Calculated properties

We ran rev-vdW-DF2//r²SCAN+rVV10 on the reaction Ru(EtCp)(dmpd) → C14H19Ru* + H* (by C-H scission; Ru(EtCp)(dmpd) = (2,4-dimethylpentadienyl)(ethylcyclopentadienyl)ruthenium) at a full inhibitor layer of acetylacetone (enol) (bound by Hacac → C5H7O2* + ½ H2; 2.5 per nm²), less one molecule per cell, on clean (0001) facet of Ru (1.57 nm² cell) (remark: not checked against measurements) and found that its TS energy relative to separated reactants is -0.20 eV, its activation barrier from the adsorbed state is 0.68 eV, its change in transition-state energy due to the inhibitor (inhibited − uninhibited, most favorable site on each) is 0.96 eV and its reaction energy to the adsorbed products, relative to the separated reactants is -1.06 eV.
We ran HSE06-D3(BJ)//r²SCAN+rVV10 on the reaction O-H* + HfCp(NMe2)3 → O-Hf(C5H5)(NMe2)2* + HNMe2 (HfCp(NMe2)3 = (cyclopentadienyl)tris(dimethylamido)hafnium) at a full inhibitor layer of trimethoxy(phenyl)silane (bound by SiPh(OMe)3 + H* → SiC8H11O2* + CH4O; 2.1 per nm²), less one molecule per cell, on a-SiO2 with a surface OH coverage of 4.1 per nm² (1.45 nm² cell) (remark: not checked against measurements; one patch of a glass that a learned potential made; the reference layer relaxed to a lower form; the slab has a lower form) and found that its TS energy relative to separated reactants is -0.84 eV, its activation barrier from the adsorbed state is 0.37 eV, its change in transition-state energy due to the inhibitor (inhibited − uninhibited, most favorable site on each) is 0.82 eV, its reaction energy to the adsorbed products, relative to the separated reactants is -1.64 eV and its ΔE, separated reactants → separated products is -1.53 eV.
When the reaction O-[C4H12NSi]* + MoO2Cl2 → O-MoOCl2(O[C4H12NSi])* at a full inhibitor layer of bis(dimethylamino)dimethylsilane (bound by SiMe2(NMe2)2 + H* → SiC4H12N* + C2H7N; 1.8 per nm²) on a-Al2O3 with a surface OH coverage of 7.2 per nm² (1.11 nm² cell) is calculated with HSE06-D3(BJ)//r²SCAN+rVV10 (remark: not checked against measurements; one patch of a glass that a learned potential made; the slab has a lower form), the TS energy relative to separated reactants is 0.67 eV, the activation barrier from the adsorbed state is 2.33 eV and the reaction energy to the adsorbed products, relative to the separated reactants is -1.07 eV.
When the reaction [C2H6N]* + Ru(PhEt)(Et-chd) → [C2H6N]Ru(PhEt)* + Et-chd (Ru(PhEt)(Et-chd) = (1-ethyl-1,4-cyclohexadiene)(ethylbenzene)ruthenium) at a full inhibitor layer of bis(dimethylamino)dimethylsilane (bound by SiMe2(NMe2)2 → SiC4H12N* + C2H6N*; 1.1 per nm²) on bare TiN(100) (1.78 nm² cell) is calculated with rev-vdW-DF2//r²SCAN+rVV10 (remark: not checked against measurements; from a constrained structure, not a true saddle), the TS energy relative to separated reactants is 2.46 eV.
We ran HSE06-D3(BJ)//r²SCAN+rVV10 on the reaction O-H* + Ru(tmm)(CO)3 → O-Ru(CO)3(tmm·H)* (Ru(tmm)(CO)3 = tricarbonyl(trimethylenemethane)ruthenium) at a full inhibitor layer of butylphosphonic acid (bound by BuPO3H2 + OH* → PC4H10O3* + H2O; 3.3 per nm²) on a-HfO2 with a surface OH coverage of 6.7 per nm² (1.19 nm² cell) (remark: not checked against measurements; a higher saddle may lie on the way; from a constrained structure, not a true saddle; one patch of a glass that a learned potential made) and found that its TS energy relative to separated reactants is 2.25 eV, its activation barrier from the adsorbed state is 2.86 eV and its change in transition-state energy due to the inhibitor (inhibited − uninhibited, most favorable site on each) is 1.85 eV.
We ran HSE06-D3(BJ)//r²SCAN+rVV10 on the reaction O-H* + MoO2Cl2 → O-MoO2Cl* + HCl at a full inhibitor layer of bis(dimethylamino)dimethylsilane (bound by SiMe2(NMe2)2 + H* → SiC4H12N* + C2H7N; 2.0 per nm²) on β-Si3N4(0001) with mixed OH/NH termination (6.0 and 6.0 groups per nm², respectively) (1.50 nm² cell) (remark: not checked against measurements; an unconfirmed saddle; the slab has a lower form) and found that its TS energy relative to separated reactants is 1.00 eV and its activation barrier from the adsorbed state is 1.67 eV.
When the reaction GaCl3 → GaCl2* + Cl* at a full inhibitor layer of butanethiol (bound by BuSH → C4H9S* + ½ H2; 5.9 per nm²) on clean (110) facet of Mo (1.54 nm² cell) is calculated with rev-vdW-DF2//r²SCAN+rVV10 (remark: not checked against measurements; other bonds change too; the inhibitors move aside, over an unknown barrier; the top may be a constrained point on the way into the layer), the TS energy relative to separated reactants is 1.32 eV.
When the reaction Hf(NMe2)4 → Hf(NMe2)3* + NMe2* (Hf(NMe2)4 = tetrakis(dimethylamido)hafnium) at a full inhibitor layer of diethyl sulfide (bound by Et2S → C2H5S* + C2H5*; 2.7 per nm²), less one molecule per cell, on bare W(110) (1.48 nm² cell) is calculated with optB88-vdW//r²SCAN+rVV10 (remark: not checked against measurements; from a constrained structure, not a true saddle; the inhibitors move aside, over an unknown barrier; the top may be a constrained point on the way into the layer), the TS energy relative to separated reactants is -0.16 eV and the change in transition-state energy due to the inhibitor (inhibited − uninhibited, most favorable site on each) is 2.81 eV.
We ran r²SCAN+rVV10 on the reaction HfCp(NMe2)3 → Hf(C5H5)(NMe2)2* + NMe2* (HfCp(NMe2)3 = (cyclopentadienyl)tris(dimethylamido)hafnium) at a full inhibitor layer of benzotriazole (bound by benzotriazole → C6H4N3* + ½ H2; 4.7 per nm²), less one molecule per cell, on bare Cu(111) (1.48 nm² cell) (remark: not checked against measurements; a surface atom is drawn up, over an unknown barrier; from a constrained structure, not a true saddle; the inhibitors move aside, over an unknown barrier) and found that its TS energy relative to separated reactants is 2.39 eV, its activation barrier from the adsorbed state is 3.22 eV and its change in transition-state energy due to the inhibitor (inhibited − uninhibited, most favorable site on each) is 3.16 eV.
We ran optB88-vdW//r²SCAN+rVV10 on the reaction Ru(tmm)(CO)3 → Ru(tmm)(CO)2* + CO (Ru(tmm)(CO)3 = tricarbonyl(trimethylenemethane)ruthenium) at a full inhibitor layer of butanethiol (bound by BuSH + OH* → C4H9S* + H2O; 3.1 per nm²), less one molecule per cell, on a-Ta2O5 with a surface OH coverage of 4.7 per nm² (1.27 nm² cell) (remark: not checked against measurements; an unconfirmed saddle; one patch of a glass that a learned potential made; the slab has a lower form) and found that its TS energy relative to separated reactants is 0.94 eV, its activation barrier from the adsorbed state is 2.19 eV and its change in transition-state energy due to the inhibitor (inhibited − uninhibited, most favorable site on each) is 0.40 eV.
When the reaction O-H* + Hf(NMe2)4 → O-Hf(NMe2)3* + HNMe2 (Hf(NMe2)4 = tetrakis(dimethylamido)hafnium) at a full inhibitor layer of bis(dimethylamino)dimethylsilane (bound by SiMe2(NMe2)2 + H* → SiC4H12N* + C2H7N; 2.0 per nm²), less one molecule per cell, on a-TiO2 with a surface OH coverage of 4.1 per nm² (1.46 nm² cell) is calculated with r²SCAN+rVV10 (remark: not checked against measurements; an unconfirmed saddle; one patch of a glass that a learned potential made), the TS energy relative to separated reactants is -1.18 eV, the activation barrier from the adsorbed state is 0.85 eV and the change in transition-state energy due to the inhibitor (inhibited − uninhibited, most favorable site on each) is 1.01 eV.
We ran PBE0-D3(BJ) on r²SCAN+rVV10 geometries on the reaction Si-CH3 + HF → Si-F + CH4 of one molecule with one Si-CH3 bond in organosilicate glass (SiCOH) with CH3/Si = 2/3 (Si27C18O45H54 model) (at one 1.83 Å bond picked as typical, with the attacked Si bonded to 3 O and 1 C, and the leaving C to 3 H and 1 Si at angles of 108°, 111° and 113° to the bond) (remark: barely checked against measurements; the glass is a bond-switching model; probably about 0.2 eV too low, to judge by coupled cluster on molecules) and found that its transition state energy ETS (referenced to the free gas and pristine glass) is 1.63 eV and its E_act with respect to the molecule's most favorable state next to the bond is 1.94 eV.
We ran r²SCAN+rVV10 on the reaction Si-O + H2O → Si-OH + H-O of one molecule with one Si-O bond in low-k organosilicate glass (SiCOH) with a 1:1 CH3:Si ratio (Si22C22O33H66 supercell) (at one 1.63 Å bond picked as typical, with the attacked Si bonded to 3 O and 1 C, and the leaving O to 2 Si at an angle of 148° to the bond) (remark: barely checked against measurements; the glass is a bond-switching model; probably about 0.2 eV too low, to judge by coupled cluster on molecules) and found that its transition state energy ETS (referenced to the free gas and pristine glass) is 1.42 eV and its E_act with respect to the molecule's most favorable state next to the bond is 1.72 eV.
We ran r²SCAN+rVV10 on the reaction [C2H4O]H* + MoCl5 → [C2H4O]MoCl4* + HCl at a full inhibitor layer of ethanol (bound by EtOH → C2H5O* + ½ H2; 4.2 per nm²) on clean (111) facet of Pt (1.67 nm² cell) (remark: not checked against measurements; the reference layer relaxed to a lower form) and found that its TS energy relative to separated reactants is -0.34 eV, its activation barrier from the adsorbed state is 1.16 eV and its ΔE, separated reactants → separated products is -0.51 eV.
We ran r²SCAN+rVV10 on the reaction O-H* + Hf(NMe2)4 → O-Hf(NMe2)3* + HNMe2 (Hf(NMe2)4 = tetrakis(dimethylamido)hafnium) at a full inhibitor layer of trimethoxy(propyl)silane (bound by Si(nPr)(OMe)3 + H* → SiC5H13O2* + CH4O; 2.3 per nm²), less one molecule per cell, on hydroxylated monoclinic ZrO2(-111) facet bearing 4.5 bridging OH groups per square nanometer (1.33 nm² cell) (remark: not checked against measurements) and found that its TS energy relative to separated reactants is -2.11 eV, its activation barrier from the adsorbed state is 0.26 eV, its change in transition-state energy due to the inhibitor (inhibited − uninhibited, most favorable site on each) is 0.36 eV, its reaction energy to the adsorbed products, relative to the separated reactants is -2.90 eV and its ΔE, separated reactants → separated products is -2.93 eV.